First-principles data

rev-vdW-DF2 gives O elimination from adsorbed IrO(chd), giving Ir(chd)* and O*, on Ir(100) (chd: 1,3-cyclohexadiene) (remark: this method puts whole depositions too far uphill) a reaction energy for separately adsorbed reactants and products of -0.18 eV. optB88-vdW//rev-vdW-DF2 gives HfHF(a) → HfF(a) + H(a) on HfN(100)-Hf/N (remark: this method puts whole depositions too far uphill) a reaction energy for separately adsorbed reactants and products of 0.93 eV. rev-vdW-DF2 predicts that CH<sub>3</sub>CH<sub>2</sub>I* dissociation to CH<sub>3</sub>CHI* + H* on CH<sub>3</sub>/Ru(0001) with 5.9 CH<sub>3</sub> species/nm² (simulation cell of 1.02 nm² in the surface plane) (remark: not checked against measurements; an adsorbed state may be short-lived) has a reaction energy for separately adsorbed reactants and products of 0.17 eV. RPBE//r2SCAN+rVV10 predicts that the etch step (*O)2Si(OH)2 + HF(g) + NH3(g) → (*O)2SiF(OH) + H2O(g) + NH3(g) (HF replacing OH, with NH3 as the proton's relay) on amorphous SiO2 with 4.1 OH per nm² (at a site where one Si atom starts bonded to O at 1.60, O at 1.63, O at 1.64, O at 1.64 Å, 1.45 nm² cell) (remark: not checked against measurements; one patch of a glass that a learned potential made; one site of one small amorphous model; the surface is metastable, as it has a lower form) has an overall reaction energy, separated reactants to separated products of -0.27 eV, a lowest reaction energy found among the sites, separated reactants to separated products of -0.41 eV, an energy of reaction from the isolated reactants to the adsorbed products, without desorption of -0.18 eV and an energy to desorb both gaseous products of -0.09 eV. ωB97M-V//r2SCAN+rVV10 gives the ligand transfer O* + POCl3 → O-POCl2* + Cl*, which hands Cl to a top In atom (originally bonded to 5 O) on bare bixbyite In2O3(111) (1.78 nm² cell) (remark: not checked against measurements; the ligand ends on another atom) a product energy with respect to the separated reactants of -3.33 eV and a reaction energy from the separated reactants to the product, at the best site found of -3.65 eV. RPBE//rev-vdW-DF2 gives the reaction Al(iPr-amd)* → Al* + iPr-amd* on Al/Cu-terminated θ-CuAl2(101) (iPr-amd: N,N'-diisopropylacetamidinate) (remark: this method puts whole depositions too far uphill) a reaction energy for separately adsorbed reactants and products of 0.71 eV. rev-vdW-DF2 predicts that bond scission in adsorbed CH<sub>2</sub>CHCC yielding CHCHCC* + H* on the Si/Ti-terminated (131) plane of the C54 polymorph of TiSi<sub>2</sub> (Miller indices for a < b < c) (remark: not checked against measurements) has a reaction energy for separately adsorbed reactants and products of 0.20 eV. PBE0-D3(BJ) on r2SCAN+rVV10 geometries gives the reaction S-S + NH3 → S-NH2 + H-S of one molecule with one S-S bond in amorphous GeS2 (at one 2.06 Å bond picked as typical, with the attacked S bonded to 1 S and 1 Ge, and the leaving S to 1 S and 1 Ge at an angle of 94° to the bond) (remark: the same calculation in r2SCAN+rVV10 missed its lab check on reaction energies; a learned potential made the glass; includes a lasting rearrangement of the glass) a Δ<sub>r</sub>E relative to the infinitely separated molecule and glass, negative if exoergic of 0.51 eV. r2SCAN+rVV10//rev-vdW-DF2 predicts that the elementary step HCl* + O* → OH* + Cl* on Ni<sub>2</sub>Al<sub>3</sub>(10-11) with Al termination (remark: not checked against measurements) has a reaction energy for separately adsorbed reactants and products of -1.57 eV. RPBE//rev-vdW-DF2 gives H loss from CH<sub>3</sub>C(CH<sub>3</sub>)CH<sub>3</sub>* to give CH<sub>3</sub>C(CH<sub>2</sub>)CH<sub>3</sub>* and H* on the Si-terminated (112) facet of tetragonal-phase WSi<sub>2</sub> already carrying 7.2 N adatoms per nm² (simulation cell of 1.24 nm² in the surface plane) (remark: not checked against measurements; the surface itself rearranges) a reaction energy for separately adsorbed reactants and products of 0.47 eV. optB88-vdW//rev-vdW-DF2 gives the dissociation of Mo(HCl)(NH<sub>2</sub>)Cl<sub>4</sub>* into Mo(NH<sub>2</sub>)Cl<sub>4</sub>* and HCl* on Mo/N-terminated β-Mo<sub>2</sub>N(001) (remark: this method puts whole depositions too far uphill) a reaction energy for separately adsorbed reactants and products of -2.24 eV. rev-vdW-DF2 predicts that the cleavage of one H atom from adsorbed CH<sub>3</sub>C(O)CHCCH<sub>2</sub> to form CH<sub>3</sub>C(O)CHCCH* and H* on the Sc/Si termination of ScSi(010) (axes chosen so that c < a < b) (remark: not checked against measurements) has a reaction energy for separately adsorbed reactants and products of -0.01 eV. RPBE//rev-vdW-DF2 gives the surface reaction Zr(CH<sub>3</sub>)Br<sub>3</sub>* + H* → ZrBr<sub>3</sub>* + CH<sub>4</sub>* on D0₂₃-structured ZrAl<sub>3</sub>(110) terminated by Al (remark: this method puts whole depositions too far uphill) a reaction energy for separately adsorbed reactants and products of -0.09 eV. rev-vdW-DF2//r2SCAN+rVV10 predicts that the etch step (*Si)SiF3 + F2(g) → *SiF + SiF4(g) (F2 breaking the last Si-Si back bond; once the site has reacted with 2 F2) on fluorine-terminated silicon (110) with one Si-F bond per top-layer atom (periodic slab with a lateral area of 1.25 nm²) (remark: not checked against measurements; may include the relief of strain in an etched pit) has an overall reaction energy (isolated reactants to isolated products) of -8.66 eV. rev-vdW-DF2 predicts that the reaction AlH2(Cp)* → AlH2* + (Cp)* on Al/Cu-terminated η2-CuAl(001) (axes b < c < a) (remark: this method puts whole depositions too far uphill) has a reaction energy for separately adsorbed reactants and products of -0.14 eV. RPBE//rev-vdW-DF2 predicts that the surface reaction CCHCH<sub>2</sub>CHCCHCHC* + O* ⟶ CCHCHCHCCHCHC* + OH* on the Pt(111) slab (remark: not checked against measurements) has a reaction energy for separately adsorbed reactants and products of 0.20 eV.